{"formula": "TiNiGe2", "sg": "Pmn21, #31", "case": "(100) surface plane, 9.8 Å film", "xc": "DFT-PBE", "mean distance to the nearest neighbour [Å]": 2.482, "distance between the film's outermost nuclei [Å]": 8.015, "shortest distance between two atoms [Å]": 2.365}
{"formula": "CdMnTe2", "sg": "P-3m1, #164", "xc": "DFT-PBE", "remark": "not the ground state", "net moment [μB per atom]": 1.2}
{"formula": "ordered Ga0.5Al0.5N", "sg": "P3m1, #156", "case": "(11-20) surface plane, 9.4 Å film", "xc": "DFT-PBEsol", "mean distance to the nearest neighbour [Å]": 1.864, "distance between the film's outermost nuclei [Å]": 7.979, "shortest distance between two atoms [Å]": 1.797}
{"formula": "PtPdNi2", "sg": "Pmmm, #47", "case": "(110) surface plane, 4.3 Å film", "xc": "DFT (LDA)", "theoretical band gap [eV]": 0.0}
{"formula": "Heusler FeCo2Ge", "case": "neutral Co antisite on the Ge site (Co_Ge), 32-atom cell", "xc": "SCAN", "density of states within about 0.4 eV of the Fermi level [states/eV per atom]": 0.268, "spin polarisation near the Fermi level [%]": 20.38, "net spin moment of the cell [μB]": 49, "largest spin moment on one atom [μB]": 3.051}
{"formula": "InGaSeTe", "sg": "R3m, #160", "case": "two-dimensional structure, 3 layers", "xc": "PBE+D3(BJ)", "remark": "doubtful", "ionization potential [eV]": 4.7}
{"formula": "MgSnAs2", "sg": "R3m, #160", "case": "(11-20) surface plane, 6.5 Å film", "xc": "DFT-PBE", "mean distance to the nearest neighbour [Å]": 2.580, "distance between the film's outermost nuclei [Å]": 4.996, "shortest distance between two atoms [Å]": 2.521}
{"formula": "WC-type MoP", "case": "(11-20) surface plane, 9.7 Å film", "xc": "DFT-PBE", "surface energy [J/m²]": 2.4}
{"formula": "BiSb3Se2Te4", "sg": "P1, #1", "case": "neutral Bi antisite on the Sb site (Bi_Sb) (site 1 of 3), 30-atom cell", "xc": "DFT-HSE06", "theoretical widest gap near the Fermi level [eV]": 0.390, "theoretical gap between filled and empty levels [eV]": 0.390}
{"formula": "AgCd", "sg": "Pm-3m, #221", "xc": "DFT-r2SCAN", "lattice constant a [Å]": 3.348, "density [g/cm³]": 9.750, "mean distance to the nearest neighbour [Å]": 2.899, "shortest distance between two atoms [Å]": 2.899, "lab value": "a = 3.33 Å (β', B2, phase below 210 °C)"}
{"formula": "anti-Ruddlesden–Popper Ca4Bi2O", "xc": "DFT (LDA)", "hole mass (harmonic mean over directions) [m_e]": 0.181}
{"formula": "2H-SnS2", "xc": "revPBE+D3(BJ)", "remark": "doubtful: it includes the strain energy of another functional's geometry", "energy of formation [eV per atom]": -0.6, "lab value": "formation enthalpy = -167 kJ/mol (298 K)"}
{"formula": "AgCuSn", "sg": "I4/mmm, #139", "case": "(001) surface plane, 12.8 Å film", "xc": "DFT-PBEsol", "remark": "doubtful: it includes the strain energy of another functional's geometry", "surface energy [J/m²]": 0.6}
{"formula": "BaIn2SiGe", "sg": "I4mm, #107", "case": "(100) surface plane, 9.2 Å film", "xc": "DFT-PBEsol", "work function [eV]": 3.7}
{"formula": "IrCoAl2", "sg": "Fm-3m", "case": "(110) surface, 4.1 Å film", "xc": "DFT (LDA)", "work function [eV]": 5.0}
{"formula": "Fe", "sg": "Fm-3m, #225", "case": "(111) surface plane, 7.9 Å film", "xc": "MEAM (force field)", "surface energy [J/m²]": 2.1, "lab value": "Fe (bcc, Im-3m): mean surface energy = 2.1 J/m²"}